Formula, Symmetry, System, Functional, Remark, Result, lab value
InGaBAs3, Imm2, -, LDA, doubtful: the gap is so narrow that the bands may be crossed or inverted, calculated smallest direct gap 0.070 eV, -
InSbS3, Cmc2_1, +2.4% uniaxial strain along [010], PBE0, -, calculated smallest direct gap 2.358 eV, -
2H-CuAlO2, P63/mmc, +0.8% biaxial strain in the (10-10) plane, HSE06, -, "calculated smallest direct gap 3.951 eV; energy relative to the unstrained cell 1.908 meV/atom; mean in-plane stress, positive in tension 3.778 GPa", -
ZnCd3Te4, Pmm2, -, r²SCAN, -, calculated smallest direct gap 1.240 eV, -
Ra2MgCaSe4, P2/m, -, M06-SX, -, calculated smallest direct gap 2.716 eV, -
BeCu2Cl4, I-42m, at 16 GPa, HSE06, -, calculated smallest direct gap 4.598 eV, -
TaNb2Te6H3, Cm, -, DSH, -, calculated smallest direct gap 1.784 eV, -
GaAl3As2Sb2, P3m1, +3.38% shear strain between [0001] and [11-20], HSE06, -, calculated smallest direct gap 0.403 eV; energy relative to the unstrained cell 2.848 meV/atom; shear stress 1.035 GPa, -
GaPSSe3, P1, -, LDA, -, calculated smallest direct gap 1.853 eV, -
Sc3InN4, Cmmm, -, DSH, -, calculated smallest direct gap 2.046 eV, -
Rb2SrCd2O4, C2/m, on the lattice of Rb2BaCd2O4, DSH, -, calculated smallest direct gap 4.020 eV, -
Sn2Pt2S7Te, Cm, +5.4% shear strain between [001] and [010], HSE06, -, calculated smallest direct gap 1.403 eV; energy relative to the unstrained cell 4.913 meV/atom; shear stress 1.256 GPa, -
InGa3P3Sb, P3m1, at 1 GPa, HSE06, -, calculated smallest direct gap 0.372 eV, -
SnSi2, I4_1/amd, -0.75% biaxial strain in the (001) plane, TASK, -, calculated smallest direct gap 0.576 eV, -
MgTe (magnesium telluride), Fm-3m, at 2 GPa, HSE06, -, calculated smallest direct gap 3.165 eV, "MgTe (zincblende, F-43m) at ambient pressure: band gap 3.4 eV (direct, low temperature)"
YSi2TaS8, I-4m2, -, HSE06, -, calculated smallest direct gap 1.984 eV; hole mass (harmonic mean over directions) 0.961 m_e, -